{"formula": "BaCaTi2O6", "sg": "P4/mmm, No. 123", "xc": "DFT (PBEsol)", "unit cell dimension a [angstrom]": 5.545, "c-axis length [angstrom]": 3.905, "D_calc [g/cm^3]": 5.104, "avg. NN distance rNN [angstrom]": 2.116, "average distance d_avg from Ca to the 12 nearest atoms [angstrom]": 2.746}
{"formula": "HfZr3O8", "sg": "Pmm2", "xc": "DFT (PBEsol)", "unit cell dimension a [angstrom]": 3.579, "lattice parameter b [angstrom]": 7.155, "c-axis length [angstrom]": 5.164}
{"formula": "SnGeSe4", "sg": "P-3m1, No. 164", "xc": "PBE+D3(BJ)", "unit cell dimension a [angstrom]": 3.775, "c-axis length [angstrom]": 22.84}
{"formula": "HfSn2S5Se", "sg": "P3m1, No. 156", "case": "Sb_{S} defect (site 1 of 5), dopant: Sb, 20%", "xc": "PBE+D3(BJ)", "unit cell dimension a [angstrom]": 3.648, "c-axis length [angstrom]": 18.30, "average distance from the dopant site to its 3 nearest neighbors [angstrom]": 3.032, "change in cell volume per atom [%]": 3.233}